Q: What does r²SCAN+rVV10 with PBEsol's Born charges and ε∞ give for perovskite SrTiO3:La,Al (1 La_Sr + 1 Al_Ti per 4 f.u.) (lowest arrangement found, (001) film clamped to the lattice of SrVO3, space group P2, pseudocubic axes a ≤ b, single domain at 0 K and fixed strain) (remark: this method missed its lab check; for one orientation of the dopants; omits the quantum motion that keeps real SrTiO3 non-polar)?
A: The ⟨εs⟩ is 83.4, the static dielectric constant perpendicular to the film is 71.0, the static dielectric constant ε0 in the a direction is 66.1, the static κ along the b axis is 113 and the c-axis static dielectric constant is 71.0.

Q: What does DFT-PBEsol give for a single gold adatom on a bare ZrN(100) surface (adsorbed without reacting with the surface) (remark: the same calculation in r2SCAN+rVV10 missed its lab check)?
A: The single-atom adsorption strength relative to the gas-phase atom (higher = more strongly bound) is 3.23 eV.

Q: What does r²SCAN+rVV10 give for Mo adatom on free-standing 1H-WSe2 monolayer with a W monovacancy (adsorption geometry, approach from the underside)?
A: The QTAIM charge of Mo is 0.98 e, the Hirshfeld atomic spin moment, Mo is 2.40 Bohr magnetons, the total spin moment M_tot is 0 Bohr magnetons and the nearest-neighbor Mo–Se distance is 2.37 Å.

Task: estimate the r²SCAN+rVV10//rev-vdW-DF2 result for the reaction CH3NH* → CH2NH* + H* on Si-terminated ZrSi2(021) (axes c < a < b) (remark: not checked against measurements).
Answer: ΔEr (each adsorbed species calculated separately) 0.45 eV

Q: What does r²SCAN+rVV10 give for an anatase cell of 16 TiO2 units in which scandium replaces 1 of the titanium atoms and fluorine replaces 1 of the oxygen atoms (energetically preferred among the configurations studied, mechanically free, space group No. 25 (Pmm2)) (remark: not checked against measurements)?
A: The average length of the bonds to titanium is 1.942 Å, the effective co-ordination number of titanium is 5.9, the average length of the bonds to scandium is 2.070 Å and the effective co-ordination number of scandium is 5.9.

Task: estimate the ωB97M(2)//PBE0-D3(BJ) result for the gas-phase reaction InCl2(NMe2) → InCl(NMe2) + Cl (remark: not checked against measurements).
Answer: bond dissociation energy at 298 K (as an enthalpy) 372.9 kJ/mol

Q: What does HSE06 on r²SCAN geometries give for an O vacancy holding one H (charge 0; as H on metal; the missing O was bonded to 3 Ga; nearest metals Ga at 1.6 Å, Ga at 1.9 Å, Ga at 2.3 Å, Ga at 3.4 Å and Ga at 3.6 Å) in amorphous indium gallium oxide with an atomic In:Ga ratio of 1:5 (remark: not checked against measurements; a learned potential made the glass; this form is never the stable one in HSE06)?
A: The overall ESR hyperfine broadening from In, Ga and H nuclei (standard deviation σ) is 130.7 mT, the root-mean-square width of the entire electron spin resonance spectrum arising from indium, gallium and hydrogen hyperfine interactions (neglecting the nucleus that broadens it most) is 7.7 mT and the participation ratio (PR) of the spin density as a fraction of a roughly 180-atom cell is 0.021.

Q: What does TASK on r²SCAN geometries give for 3C-SiC (F-43m) with Al on 3.7% of the C sites (1.8×10²¹ cm⁻³) (periodic array of neutral dopants, at the undoped r2SCAN lattice, no spin-orbit coupling) (remark: not checked against measurements)?
A: The total magnetization per dopant atom is 0.97 Bohr magnetons, the μ(Al) is 0.15 Bohr magnetons and the magnetic moment on the neighbours of Al is 0.20 Bohr magnetons.

Q: What does RPBE-D3//r²SCAN+rVV10 give for NO/Si(100)-(2×1) with OH and H on opposite ends of each dimer and every OH on the same side of the row (associative (non-dissociative) adsorption at 0.85 nm⁻²) (remark: not checked against measurements; at best metastable, as a reacted form is lower in r2SCAN+rVV10)?
A: The adsorption energy, defined as E(adsorbate/surface) − E(surface) − E(free adsorbate) is -0.18 eV.

Q: What does PBEsol ΔSCF on r²SCAN+rVV10 geometries give for a surface N atom (bonded to 2 Si, and to B of the adsorbate; 0.3 Å below the adsorbate-free surface's top heavy atom) beside reacted BCl3 (split into BCl2 (on N and Si) and Cl (on Si)) on clean (0001) surface of β-Si3N4 (adsorbed at a surface density of 0.67 × 10¹⁴ per cm²) (remark: its lab check passed, but had no case like this; the surface is metastable, as it has a lower form; other products may be lower)?
A: The N 1s XPS binding energy referred to the vacuum level of the surface before adsorption and calibrated to a single measured peak is 403.94 eV and the N 1s binding energy shift relative to the substrate peak is 1.12 eV.

Q: What does r²SCAN with semicore states give for an O atom (bonded to 3 Ga at 1.88 to 1.98 Å) in non-crystalline In–Ga–Zn oxide with [In]:[Ga]:[Zn] = 1:2:1 (quenched sample no. 1, free of defects) (remark: such values missed their lab check; a learned potential made the glass)?
A: The ¹⁷O quadrupole coupling C_Q (eQV_zz/h) is 5.01 MHz.

Q: What does unimolecular rate theory on PBE0-D3(BJ) give for gaseous AlI3 (10 Pa mixed with 100 Pa of N2) (remark: the same calculation in ωB97M-V missed its lab check on main-group rates; faster routes may be missing)?
A: The lg(k_upper / s⁻¹) at 100 °C, one-step unimolecular decomposition, sum over channels is -31.3, the lg(k_upper / s⁻¹) at 200 °C, one-step unimolecular decomposition, sum over channels is -20.9, the lg(k_upper / s⁻¹) at 300 °C, one-step unimolecular decomposition, sum over channels is -15.2 and the lg(k_upper / s⁻¹) at 400 °C, one-step unimolecular decomposition, sum over channels is -11.2.